Calculated properties

Compound & Space group & Case & Functional & Remark & Result \\
\hline
first transition state in the aqueous cleavage of the Ti-N bond of Ti(OH)3-NHTi(OH)3 (a cluster model of the oxidised surface of a nitride of Ti) by HO2⁻ (keeping its O-O bond) & - & 3 further explicit waters, etchant at 1 mol/L, a path on which the metal first binds the new group; at this point: Ti-O forms & ωB97M-V/SMD//B3LYP-D4 & - & Ti-N Wiberg bond order (bond to the leaving group) 0.61 \\
Ba-doped monoclinic HfO2 (P21/c) with Ba on 6.25% of cation sites and charge-compensating vacancies on 3.12% of O sites & - & coherent with the (111) plane of the polar phase at +2% biaxial strain, in its own most stable orientation, one SQS supercell (Hf30Ba2O62) & r2SCAN meta-GGA & not checked against measurements; the monoclinic phase is strongly distorted & total energy relative to the ferroelectric orthorhombic (Pca2_1) film 10.3 meV per formula unit \\
interstitial O in non-crystalline In-Zn oxide of metal ratio In:Zn = 1:2 & - & mean over 4 sites with 2 In + 2 Zn around the defect's anion, Fermi level at the conduction band minimum, against ½O2 & HSE06 hybrid DFT & a learned potential made the glass; not checked against measurements, and a related check on crystals missed & E_form, charge state -2 -0.44 eV \\
rutile SnO2 & - & Re on Sn's site, in its lowest form at each charge & r2SCAN meta-GGA & the supercell may bias an open shell's anisotropy; not checked against measurements & lowest eigenvalue of the elastic dipole tensor in charge state +1, with the Fermi level at the VBM (positive for lattice expansion) -7.7 eV; middle of the three eigenvalues of the elastic dipole P, charge state q = +1, Fermi level pinned at the VBM, P > 0 for expansion -4.8 eV; elastic dipole tensor, max. principal value (q = +1, EF at VBM, > 0 for expansion) -2.6 eV \\
Ru(C6H6)(chd) adsorbed on Ru(10-15) precovered with 5.9 O per nm² & - & 1.69 nm² cell, chd: 1,3-cyclohexadiene & rev-vdW-DF2 & this method missed its lab check on clean surfaces; the layer rearranges into a higher form than its reference, and a lower one may exist; an adsorbate's ring lies on the surface, and has nearly left its metal; the search may have missed a lower arrangement of the layer & adsorption energy ΔE_ads (exothermic negative) -3.24 eV \\
clean Ir(111) & - & C atom (bonded to 3 H and N; one of 8 alike) of intact adsorbed Ti(NMe2)4, adsorbate coverage of 0.98 per nm² & PBEsol ΔSCF on r2SCAN+rVV10 geometries & not checked against measurements & core-level C 1s binding-energy shift (relative to C bonded to 3 H and N in gaseous Ti(NMe2)4, a mean over 8 such atoms, after adding the adsorbate-free surface's work function) -0.01 eV \\
amorphous In-Ga-Zn oxide (In:Ga:Zn = 1:4:1) & - & O atom (neighbours Ga at 1.90 Å (which has 4 O), Zn at 1.99 Å (3 O), Zn at 2.12 Å (4 O), Ga at 2.34 Å (4 O); 2.42 Å from the defect) at an O vacancy (charge +1; the missing O was bonded to 2 Ga and 1 Zn; nearest metals Ga at 1.7 Å, Zn at 1.7 Å, Ga at 2.9 Å, Ga at 3.1 Å and Ga at 3.3 Å) & LAK on r2SCAN geometries & not checked against measurements; a learned potential made the glass; this form is never the stable one in HSE06 & A_iso(¹⁷O) -156 MHz; oxygen-17 principal hyperfine parameter A of smallest magnitude -134 MHz; intermediate-magnitude principal value of the ¹⁷O hyperfine tensor -135 MHz; principal ¹⁷O hyperfine coupling constant of largest magnitude -199 MHz \\
SiO2 over Si3N4 & - & added O atom (bonded to 2 Si at 1.61 to 1.63 Å with an angle of 123°; 0.5 Å into the amorphous Si3N4 from the interface) at interstitial O (charge 0; 0.5 Å into the amorphous Si3N4 from the interface) in a stack & HSE06 hybrid DFT & one small model of the interface & O IAO charge (ground state) -0.91 e \\
Hf(CpH)(NH2) adsorbed on Hf/N-terminated HfN(100) & - & - & optB88-vdW//rev-vdW-DF2 & the same calculation in rev-vdW-DF2 missed its lab check & formation energy ΔEf with respect to solid hafnium and gaseous CH4, NH3 and H2 3.06 eV \\
ordinary Hf–O bond near the interface between the HfO2 film and the GaN(0001) surface & - & 1.4 Å into the amorphous HfO2 from interface 1, the Ga face, (0001), of GaN against HfO2, total charge 0, reaction: among the atoms of Hf-O + H2, a step that breaks H-H and forms O-H, Hf-H and Hf-H & HISS & one path at one site in one model; not checked against measurements & initial-state energy relative to the isolated neutral site and gas-phase H2 1.25 eV; energy of the final state with respect to the neutral site plus free H2 1.17 eV \\
gold adatom on rhodium (100) & - & - & DFT (PBEsol) & the same calculation in r2SCAN+rVV10 missed its lab check on barriers & minimum activation energy for surface diffusion by hopping 0.646 eV \\
rutile TiO2 & P42/mnm, tetragonal & point defect Ir_Ti, charge +1, spin 1, about D2h symmetry, nucleus: O with 3 Ti at 1.88 to 1.99 Å, 5.39 Å from the atom with the most spin, mean of 4 alike & DD-PBE0 on HSE06 geometries & the sign means little, as η is near 1 & ¹⁷O NQCC 1.50 MHz \\
amorphous Ru50Ti50 (a-Ru50Ti50) & - & melted and then quenched & LDA on PBEsol geometries & a learned potential made the glass & N(EF) 0.82 states/(eV atom) \\
initially clean W(110) with 7.1 H atoms added per nm² & - & recoil ejection of H from the surface, single trajectory, topmost H bonded to 3 W atoms of the slab and given 3.254 eV of kinetic energy along the outward normal, 0.85 nm² supercell, T = 0 K & r2SCAN molecular dynamics & - & atomic-sphere magnetic moment of the H at t = 2.22 fs 0.00 μ_B; atomic-sphere magnetic moment of the H at t = 4.83 fs 0.00 μ_B; atomic-sphere magnetic moment of the H at t = 8.44 fs 0.22 μ_B; atomic-sphere magnetic moment of the H at t = 12.9 fs 0.32 μ_B; atomic-sphere magnetic moment of the H at t = 20.33 fs 0.36 μ_B \\
Ta at the coincidence interface of Cu(111) with Ta-terminated trigonal Ta2N(0001) & - & one solute atom per 0.72 nm², matched at 13:9 surface cells, rotated by 13.9°, Ta2N strained by -1.2% and -1.2% & r2SCAN meta-GGA & not checked against measurements; an idealized interface, with no sites tried inside the Ta2N; the conductor would break within itself first & free-surface segregation energy, solute on the Ta2N fracture surface, referenced to a substitutional site in bulk copper (negative if bound) 0.26 eV \\
clean Ni(111) & - & ordered monolayer of the thiol C6H6S (R-SH → RS* + ½ H2, R = phenyl), coverage 3.85 molecules nm⁻², 2 per surface cell & r2SCAN+rVV10 on rev-vdW-DF2 geometries & not checked against measurements & work function Φ of the uncoated substrate 5.01 eV \\
amorphous In-Ga-Zn oxide (In:Ga:Zn = 1:1:2) & - & O atom (bonded to 1 In, 1 Ga and 1 Zn; 3.01 Å from the defect) at an O vacancy with one H 3.1 Å away (charge -1; as H on metal; the missing O was bonded to 2 Ga and 1 Zn; the metals nearest to the vacant site are In at 1.8 Å, Zn at 2.1 Å, Ga at 2.7 Å, In at 3.0 Å and Ga at 3.1 Å) & LAK on r2SCAN geometries & such values missed their lab check; a learned potential made the glass; it may ionize in a larger cell; metals trap two of the electrons, and in HSE06 such forms are almost never as stable as charge +1 & ¹⁷O NMR quadrupolar coupling parameter C_Q 3.88 MHz \\
baddeleyite (ZrO2) & - & Ge_Zr–Sc_Zr complex, charge 0, spin 1/2, about C1 symmetry, nucleus: Ge with 6 O at 1.86 to 2.02 Å, part of the defect, 1.86 Å from the atom with the most spin & HSE06 hybrid DFT & a lower, rearranged state exists; the isotropic part lacks core polarization & isotropic ⁷³Ge hyperfine constant 7.75 MHz; uniaxial part (A∥ − A_iso)/2 of the Ge-73 hyperfine tensor 0.24 MHz \\
interstitially incorporated O close to where the SiO2 film meets the 4H-SiC(11-20) substrate & - & 1.7 Å into the 4H-SiC from interface 2, bonded to 3 Si at charge +2, bonded to 1 C + 1 Si at charge -2 & HSE06 hybrid DFT & one site in one model; one charge is only metastable; includes a wider rearrangement of the stack; this method missed its lab check; includes rebonding & vertical -1 → 0 trap level referenced to the VBM of 4H-SiC 0.42 eV; Franck-Condon shift in the final state of the -1 → 0 charge transition 2.76 eV; mass-weighted distortion ΔQ (0/-1) 7.2 amu^½ Å \\
p(2×2) asymmetric-dimer model of clean Si(100) & - & one impact of a neutral 75 eV Ar atom, polar angle 0°, aim offset 0.1 Å from the middle of the largest open gap between the top atoms, incoming line 2.00 Å from Si (1.4 Å below top) and 0.10 Å from Si (2.7 Å below top), 0 K substrate, depths below the host's highest atom, negative above it & r2SCAN molecular dynamics & one trajectory, not a mean & total kinetic energy of the slab atoms after 665.4 fs 2.78 eV \\
Ge-Ge bond-breaking attack of OH⁻(aq) on the GeH2(GeH3)-GeH3 cluster model of germanium & - & 2 additional explicit water molecules, 1 M etchant, direct pathway without adduct formation & ωB97M-V/SMD//B3LYP-D4 & this method missed its lab check & Gibbs energy change ΔG for forming the prereaction complex from the separated reactants at 25 °C 27.7 kJ mol⁻¹; G(intermediate) − G(separated reactants) at 25 °C (bond broken, new group on the center) 68.0 kJ mol⁻¹; relative Gibbs energy of TS2 (hydrogen transfer, 25 °C, separated reactants as zero) 96.9 kJ mol⁻¹; ΔG(separated reactants → product complex) at 25 °C 38.4 kJ mol⁻¹ \\
Si2H6 on Si-terminated tetragonal MoSi2(112) with 16.9 preadsorbed F atoms per nm² & - & A = 1.24 nm² & r2SCAN+rVV10//rev-vdW-DF2 & the same calculation in rev-vdW-DF2 missed its lab check on clean surfaces; the surface itself rearranges; the layer has a lower arrangement that the search missed; may include a further rebuilding of the surface & adsorption energy ΔE_ads (exothermic negative) -0.32 eV; change in adsorption energy relative to the clean surface (positive = weaker binding) 0.06 eV \\
reaction MoCp2Cl2(g) + CH3OH(g) → Mo(s) + 2 CpH(g) + CO(g) + 2 HCl(g) & - & - & ωB97M(2) with measured sublimation enthalpies & the same calculation in ωB97M-V missed its lab check & ΔH(298 K) of reaction 2.19 eV \\
LaF3(0001) & - & ligand transfer F* + Al(CH3)3 → CH3* + AlF(CH3)2, which hands CH3 to a top La atom (originally bonded to 9 F; already with 1 CH3 in place of as many F), 1.33 nm² cell & RPBE//r2SCAN+rVV10 & not checked against measurements; the ligand ends on another atom & net reaction energy including product desorption, relative to the separated reactants 0.96 eV; product desorption energy -0.07 eV \\
an O vacancy in amorphous InGaZnO4 of low density (4.75 g/cm³) & - & 168-atom sample no. 8 & r2SCAN + transition-state theory & a learned potential made the glass; not checked against measurements; corrected for the glass's own relaxation; a lower path may be missing & activation energy Ea for diffusion of the defect with charge +2 between 100 and 400 °C 1.29 eV; Arrhenius pre-exponential of the diffusivity as log10(D0 in cm²/s), q = +2, T = 100–400 °C -2.6 \\
non-crystalline In–Ga–Zn oxide with [In]:[Ga]:[Zn] = 4:2:3 & - & Zn atom (neighbours O at 1.90, 2.07 and 2.08 Å; H at 1.57 Å; nearest metal In at 3.07 Å; 1.57 Å from the defect) at an O vacancy holding one H (charge -1; as H on metal; the missing O was bonded to 3 In and 1 Zn; nearest metals In at 2.0 Å, In at 2.0 Å, Zn at 2.3 Å, In at 2.7 Å and Zn at 3.2 Å) & HSE06 on r2SCAN geometries & such values missed their lab check; a learned potential made the glass; it may ionize in a larger cell; metals trap two of the electrons, and in HSE06 such forms are almost never as stable as charge +1; the sign means little, as η is near 1 & nuclear quadrupole coupling constant C_Q of ⁶⁷Zn 32.5 MHz; quadrupolar asymmetry parameter ηQ 0.95 \\
alpha-Al2O3 & R-3c, rhombohedral & point defect Au_Al, charge -1, spin 1/2, about C1 symmetry, nucleus: Al with 6 O at 1.84 to 2.01 Å, 2.86 Å from the atom with the most spin & DD-PBE0 on HSE06 geometries & the isotropic part lacks core polarization & ²⁷Al isotropic hyperfine coupling constant -6.08 MHz; b(²⁷Al) = (A∥ − A_iso)/2 0.51 MHz \\
CuAu-type InGaAs2 & - & point defect Fe_Ga, spin state with total moment 5 μB for defect charge 0 and 4 μB for defect charge -1 & r2SCAN meta-GGA & one charge would lose its carrier to a band; such values missed their lab check & E(q = 0, Req of q = -1) − E(q = 0, Req of q = 0) 0.07 eV; Huang–Rhys factor in charge state 0, starting from the geometry of charge state -1 3.6; accepting-mode phonon energy ħΩ for charge state 0, along the 0/-1 configuration coordinate 17 meV; E(q = -1, Req of q = 0) − E(q = -1, Req of q = -1) 0.07 eV; Huang–Rhys factor in charge state -1, starting from the geometry of charge state 0 3.6; accepting-mode phonon energy ħΩ for charge state -1, along the 0/-1 configuration coordinate 17 meV \\
(0001) Al0.25Ga0.75N capped with Al2O3 & - & O atom (bonded to 2 Al at 1.77 Å and 1 Ga at 2.01 Å; 2.3 Å from the defect's centre; 0.9 Å into the amorphous Al2O3 from the interface at the Ga face (0001) of Al0.25Ga0.75N) at interstitial H (charge -1; 0.3 Å into the amorphous Al2O3 from the interface at the Ga face (0001) of Al0.25Ga0.75N) in a stack & r2SCAN ΔSCF on HSE06 geometries & atoms' shifts narrowly missed their lab check; one small model of the interface; the glass has partly ordered & change in the same atom's O 1s binding energy on introducing the defect -1.07 eV \\
ionization of [Pt(C3H4N2)(H2O)3]²⁺ in water to H⁺ and the conjugate base [Pt(C3H4N2)(OH)(H2O)2]⁺ & - & ligand, in any protonation state: imidazole & PBE0-D3(BJ)/SMD//B3LYP-D4 with no outer waters and a literature proton hydration energy & the same calculation in ωB97M-V/SMD missed its lab check; the method's mean absolute error on like measurements is 4.1 log units & −log Ka at 25 °C -0.1 \\
wurtzite GaN co-doped with Mg (16.7% of cation sites) and Hf (16.7% of cation sites) & - & (0001) epitaxial film, 0% biaxial strain, alloy modeled by one Ga32Mg8Hf8N48 SQS & r2SCAN+rVV10 & - & average AIM (Bader) charge of Ga 1.65 e; average AIM (Bader) charge of Mg 1.70 e; average AIM (Bader) charge of Hf 2.33 e; average AIM (Bader) charge of N -1.77 e \\
aqueous [Rh(C2H3N3)(H2O)5]³⁺ & - & octahedral, singlet, ligand bound by 1 ring N, protonated at ring N; ligand, in any protonation state: 1,2,4-triazole & ωB97M-V/SMD//B3LYP-D4 with no outer waters & - & Rh–ligand Wiberg bond order (ring N donor) 0.51; lowest Rh–OH2 Wiberg bond index 0.29; Rh–H₂O Wiberg bond order (highest value) 0.38 \\